Relaxed structures from a DFT study of the reaction AlH(CH3)2* → AlH(CH3)* + CH3* on Al-terminated Al3Ti(110) precovered with 15.0 F per nm²

They can include metastable forms and reference structures, such as a clean host or a free molecule. Learned potentials proposed many of the starting structures, and made any amorphous part.

A slab (Al66F21Ti18), relaxed in rev-vdW-DF2 with the first 48 atoms held:
105
Lattice="10.842 0 0 -2.7105 12.9145 0 0 0 27.5" pbc="T T F"
Al 1.355 2.152 6
Al 4.066 2.152 6
Al 6.776 2.152 6
Al 9.487 2.152 6
Al -1.355 6.457 6
Al 1.355 6.457 6
Al 4.066 6.457 6
Al 6.776 6.457 6
Al -1.355 10.762 6
Al 1.355 10.762 6
Al 4.066 10.762 6
Al 6.776 10.762 6
Al 0 0 7.355
Ti 2.711 0 7.355
Al 5.421 0 7.355
Ti 8.132 0 7.355
Ti 0 4.305 7.355
Al 2.71 4.305 7.355
Ti 5.421 4.305 7.355
Al 8.132 4.305 7.355
Al 0 8.61 7.355
Ti 2.711 8.61 7.355
Al 5.421 8.61 7.355
Ti 8.131 8.61 7.355
Al 1.355 2.152 8.71
Al 4.066 2.152 8.71
Al 6.776 2.152 8.71
Al 9.487 2.152 8.71
Al -1.355 6.457 8.71
Al 1.355 6.457 8.71
Al 4.066 6.457 8.71
Al 6.776 6.457 8.71
Al -1.355 10.762 8.71
Al 1.355 10.762 8.71
Al 4.066 10.762 8.71
Al 6.776 10.762 8.71
Ti 0 0 10.066
Al 2.711 0 10.066
Ti 5.421 0 10.066
Al 8.132 0 10.066
Al 0 4.305 10.066
Ti 2.71 4.305 10.066
Al 5.421 4.305 10.066
Ti 8.132 4.305 10.066
Ti 0 8.61 10.066
Al 2.711 8.61 10.066
Ti 5.421 8.61 10.066
Al 8.131 8.61 10.066
Al 1.388 2.219 11.446
Al 4.065 2.166 11.39
Al 6.789 2.157 11.434
Al 9.456 6.418 11.383
Al 1.339 6.487 11.413
Al 1.366 10.806 11.438
Al 9.504 2.15 11.48
Al 4.068 6.42 11.465
Al 6.787 6.449 11.456
Al 6.759 10.731 11.514
Al 4.061 10.754 11.5
Al -1.37 10.767 11.6
Ti 8.106 0.015 12.606
Ti 5.458 4.242 12.646
Al 0.058 0.167 12.732
Al 8.178 4.197 12.743
Ti 0.003 4.368 12.682
Al 5.41 8.458 12.713
Al 0.051 8.572 12.717
Ti 2.776 8.559 12.7
Ti 2.662 0.08 12.829
Al 5.318 0.122 12.805
Al 2.777 4.327 12.754
Ti 8.058 8.594 12.764
F -1.165 7.939 14.003
F 6.69 0.1 14.075
Al 3.921 2.225 14.195
Al 6.5 6.092 14.18
Al 1.578 6.29 14.163
F 0.908 9.36 14.238
F 6.727 12.549 14.189
Al 7.016 10.659 14.315
Al 1.179 11.18 14.37
Al 6.404 3.063 14.64
F 0.578 3.381 14.557
Al -1.123 5.946 14.624
Al 3.939 9.973 14.669
F 7.563 9.021 14.771
Al 1.333 1.716 14.891
Al 9.483 3.104 14.867
Al 3.883 7.332 14.881
Al -1.098 12.032 15.114
F 8.037 6.382 15.181
F 5.484 10.671 15.3
F 2.676 11.013 15.433
F 0.28 6.641 15.535
F 10.308 1.711 15.601
F 5.263 2.028 15.581
F 2.722 2.63 15.619
F 7.865 2.602 15.605
F 5.439 6.673 15.561
F 8.233 11.209 15.587
F 2.8 6.127 15.654
F 9.61 4.532 15.951
F 0.11 11.031 15.971
F 3.924 8.738 16.066
F 1.461 0.468 16.288
